With r2SCAN with HSE06 band edges, we obtain for a Li-on-Cd substitution in Cd2GeSiP4 [I-4] (Wyckoff 2c, x = 0, y = 0.5, z = 0.25, in the chemical potential limit that most favors the defect) a formation energy (E_F = E_g/2) of 0.15 eV.
Calculations on Ba6ZnAl(101) [I4/mmm] (Ba-terminated, with Zn beneath) with r2SCAN meta-GGA yield an E_vac − E_F of 2.36 eV.
With r2SCAN meta-GGA, we obtain for the Ba–La antisite pair in Ba4La2Cu6O13 [Fmmm] (charge: 0) a close anti-site pair energy of 0.97 eV.
When Al2O3 (amorphous) is measured, the electron affinity is 3 eV. With r2SCAN meta-GGA, we obtain for theta-Al2O3(001) (O-terminated, with Al beneath, from the bulk band edges) an electron affinity of 2.82 eV.
Calculations on ScCo6Ge4(10-10) [P-6m2] (terminated by 2 Co, with Ge beneath) with r2SCAN meta-GGA yield an E_vac − E_F of 4.08 eV.
With PBE0, we obtain for the complex formed by a Ge-on-Zr substitution and a La-on-Zr substitution in monoclinic ZrO2 [P2_1/c] a (0/-1) CTL above the VBM of 1.51 eV and a (-1/-3) CTL above the VBM of 4.46 eV.
Calculations on Sc3P(100) [Pnma] (P-terminated, with 2 Sc beneath) with r2SCAN meta-GGA yield an E_vac − E_F of 3.10 eV.
Calculations on In on Cd's site in CdZn4Te4Se [Imm2] (in the growth that favours it most) with r2SCAN+rVV10 with HSE06 band edges yield a defect formation energy at the valence band maximum (q = +1) of -0.68 eV and a defect formation energy at the valence band maximum (q = -1) of 2.86 eV.